First-principles data

[r2SCAN+rVV10//rev-vdW-DF2] H-transfer step from adsorbed CH2 to the Ni(111) surface, CH2* → CH* + H* (remark: the same calculation in rev-vdW-DF2 missed its lab check): transition-state energy relative to the adsorbed reactant = 0.35 eV
[optB88-vdW//rev-vdW-DF2] H-transfer step from adsorbed CH2CHCHCH2 to the Ru(0001) surface, CH2CHCHCH2* → CH2CHCHCH* + H* (remark: the same calculation in rev-vdW-DF2 missed its lab check): transition-state energy relative to the adsorbed reactant = 0.37 eV, apparent activation energy relative to the gas-phase reactant = -1.90 eV
[rev-vdW-DF2] the reaction CH3NC* → CH2NC* + H* on Mo(111) (remark: this method missed its lab check): transition-state energy relative to the adsorbed reactant = 0.69 eV
[r2SCAN+rVV10//rev-vdW-DF2] the reaction CNH* → CN* + H* on Si-terminated NiSi2(111) (remark: the same calculation in rev-vdW-DF2 missed its lab check): transition-state energy relative to the adsorbed reactant = 0.58 eV
[optB88-vdW//rev-vdW-DF2] H-transfer step from adsorbed CH3N(CH2)CH3 to the Rh(111) surface, CH3N(CH2)CH3* → CH3N(CH)CH3* + H* (remark: the same calculation in rev-vdW-DF2 missed its lab check): transition-state energy relative to the adsorbed reactant = 0.52 eV
[rev-vdW-DF2] CH2NH2* dissociation into CH2* and NH2* on Co(0001) (remark: this method missed its lab check): transition-state energy relative to the adsorbed reactant = 0.93 eV
[rev-vdW-DF2] the reaction CNC(CH3)NCHO* → CNC(CH3)NCO* + H* on Ir(111) (remark: this method missed its lab check): transition-state energy relative to the adsorbed reactant = 0.73 eV
[rev-vdW-DF2] reaction Ru(acac)3* → Ru(CH3C(O)CC(CH3)O)(acac)2* + H* on Al-terminated RuAl(100), acac: acetylacetonate (remark: this method missed its lab check; a much lower path may exist): transition-state energy relative to the adsorbed reactant = 1.98 eV, apparent activation energy relative to the gas-phase reactant = -1.51 eV
[RPBE//rev-vdW-DF2] surface dissociation step CH3CH* + * → CH2CH* + H* on Co/Si-terminated CoSi2(110): transition-state energy relative to the adsorbed reactant = 0.63 eV
[optB88-vdW//rev-vdW-DF2] reaction Al(CH3)2(Cp)* → Al(CH3)(Cp)* + CH3* on Al/Rh-terminated RhAl(110) (remark: the same calculation in rev-vdW-DF2 missed its lab check): transition-state energy relative to the adsorbed reactant = 0.19 eV, apparent activation energy relative to the gas-phase reactant = -1.98 eV
[optB88-vdW//rev-vdW-DF2] SiCl(CH3)2* dissociation into SiClCH3* and CH3* on W(110) (remark: the same calculation in rev-vdW-DF2 missed its lab check; further bonds break past the saddle): transition-state energy relative to the adsorbed reactant = 0.57 eV
[rev-vdW-DF2] reaction CCCC* → 2 C2* on Si-terminated MnP-type RhSi(011) (axes b < a < c) (remark: this method missed its lab check): transition-state energy relative to the adsorbed reactant = 2.12 eV
[r2SCAN+rVV10//rev-vdW-DF2] reaction COOH* → CO* + OH* on Mo/Si-terminated tetragonal MoSi2(110) (remark: the same calculation in rev-vdW-DF2 missed its lab check): transition-state energy relative to the adsorbed reactant = 0.67 eV
[r2SCAN+rVV10//rev-vdW-DF2] SiF2I_ads → SiF2_ads + I_ads on silicon-terminated tetragonal WSi2(112) (remark: the same calculation in rev-vdW-DF2 missed its lab check; the saddle has no imaginary mode on a rigid slab; the surface itself rearranges): transition-state energy relative to the adsorbed reactant = 0.01 eV
[RPBE//rev-vdW-DF2] the reaction Ti(NH2)F4* → TiF4* + NH2* on N/Ti-terminated TiN(100): transition-state energy relative to the adsorbed reactant = 1.23 eV
[RPBE//rev-vdW-DF2] AlClI3* -> AlClI2* + I* on γ-TiAl(110) with Al termination (remark: a bond is so stretched that an adsorbate may be little more than its pieces; only an estimate, as no saddle converged): transition-state energy relative to the adsorbed reactant = 0.02 eV
[RPBE//rev-vdW-DF2] surface dissociation step HN(CH3)2* + * → N(CH3)2* + H* on Al/Ir-terminated IrAl(110): transition-state energy relative to the adsorbed reactant = 1.02 eV, apparent activation energy relative to the gas-phase reactant = 0.56 eV
[optB88-vdW//rev-vdW-DF2] surface dissociation step SiH3N(CH3)2* + * → SiH2N(CH3)2* + H* on Co/Si-terminated CoSi(100) (remark: the same calculation in rev-vdW-DF2 missed its lab check; it probably has a faster way to split): transition-state energy relative to the adsorbed reactant = 0.09 eV, apparent activation energy relative to the gas-phase reactant = -1.88 eV
[RPBE//rev-vdW-DF2] MoOI3* → MoOI2* + I* on the Si-terminated Mo3Si(110) surface (remark: the top lies below the separated reactants or products): transition-state energy relative to the adsorbed reactant = -0.07 eV
[r2SCAN+rVV10//rev-vdW-DF2] dissociation of adsorbed cyclo[C(CH3)(SiI)CHCHCHCH] into adsorbed MeCp and SiI on the Si-terminated (011) surface of PtSi (lattice parameters b < a < c) (remark: the same calculation in rev-vdW-DF2 missed its lab check; the saddle is mainly another motion than the bond's breaking; further bonds break past the saddle): transition-state energy relative to the adsorbed reactant = 0.99 eV
[r2SCAN+rVV10//rev-vdW-DF2] the reaction Ti(N(CH3)2)2(Cp)* → Ti(N(CH3)2)(Cp)* + N(CH3)2* on Si-terminated TiSi(210) (axes b < c < a) (remark: the same calculation in rev-vdW-DF2 missed its lab check): transition-state energy relative to the adsorbed reactant = 0.43 eV
[rev-vdW-DF2] cyclo[CH(SiH)CHCHCHCH]* dissociation to (Cp)* and SiH* over Si-terminated C49 TiSi2(021) (indexed with a < c < b) (remark: this method missed its lab check): transition-state energy relative to the adsorbed reactant = 0.58 eV
[RPBE//rev-vdW-DF2] Al(CH3)I2* dissociation into AlI2* and CH3* on Cu(111): transition-state energy relative to the adsorbed reactant = 1.20 eV, apparent activation energy relative to the gas-phase reactant = 0.34 eV
[r2SCAN+rVV10//rev-vdW-DF2] the reaction PH2* → PH* + H* on Si-terminated IrSi(011) (axes b < a < c) (remark: the same calculation in rev-vdW-DF2 missed its lab check): transition-state energy relative to the adsorbed reactant = 0.65 eV